Calculated properties

r2SCAN+rVV10 gives C<sub>6</sub>H<sub>11</sub>NO<sub>4</sub> (C2) an electrons per atom (filled shells, C 2p) of 2.6, a band centre from the valence band top (filled shells, C 2p) of -4.81 eV, an electrons per atom (filled shells, H 1s) of 0.6, a band centre from the valence band top (filled shells, H 1s) of -5.20 eV, an electrons per atom (filled shells, O 2p) of 4.6 and a band centre from the valence band top (filled shells, O 2p) of -2.92 eV.
r2SCAN+rVV10 gives the rubidium potassium lead sulfide RbKPbS<sub>2</sub> (C2/m) an electron density of states mass of 1.2 m_e, an effective density of conduction states at 300 K of 3.4e+19 per cm³, a distance to the next conduction band of 1.53 eV, a hole mass of 1.8 m_e, a hole density of states mass of 4.5 m_e and an effective density of valence states at 300 K of 2.4e+20 per cm³.
r²SCAN gives Y2IrGa2 (C2/m) an electrons per atom (filled shells, Y 4d) of 1.9, a band centre from the Fermi level (filled shells, Y 4d) of -2.07 eV, an electrons per atom (filled shells, Ir 5d) of 8.0, a band centre from the Fermi level (filled shells, Ir 5d) of -2.57 eV, an electrons per atom (filled shells, Ga 4s) of 1.1 and a band centre from the Fermi level (filled shells, Ga 4s) of -6.57 eV.
Experimentally, La (double hcp (α), P63/mmc) has a Debye temperature of 142 K (0 K). Experimentally, La (hexagonal, P63/mmc) has a longitudinal speed of sound of 2770 m/s, or 2.77 km/s (293 K). Experimentally, La (α, P63/mmc) has a transverse speed of sound of 1540 m/s. r²SCAN predicts that hexagonal close-packed La (remark: metallic, and in good metals electrons carry most of the heat) has a bulk over shear modulus of 3.43, a longitudinal sound speed of 2.33 km/s, a transverse sound speed of 1.07 km/s, a mean sound speed of 1.20 km/s, a Debye temperature of 107 K and a minimum lattice thermal conductivity of 0.22 W/(m K).
r²SCAN gives intermetallic Ba<sub>2</sub>AgAu<sub>4</sub>Sn<sub>3</sub> (P-4m2) an electrons per atom (filled shells, Ba 5p) of 6.0, a band centre from the Fermi level (filled shells, Ba 5p) of -13.71 eV, an electrons per atom (filled shells, Ag 4d) of 9.9, a band centre from the Fermi level (filled shells, Ag 4d) of -4.54 eV, an electrons per atom (filled shells, Au 5d) of 9.7 and a band centre from the Fermi level (filled shells, Au 5d) of -4.71 eV.
r²SCAN gives the barium iron germanide BaFeGe<sub>2</sub> (C2/m) a states at the Fermi level of 0.44 per eV per atom.
r2SCAN+U+rVV10 predicts that the cesium lead vanadium iodide CsPbVI<sub>6</sub> (P1) has an electron effective mass of 11.00 electron masses.
r²SCAN predicts that intermetallic ThRuAl (Pnma) has a mean Bader basin volume (Th) of 22.2 Å³, a mean Bader basin volume (Ru) of 26.8 Å³ and a mean Bader basin volume (Al) of 11.4 Å³.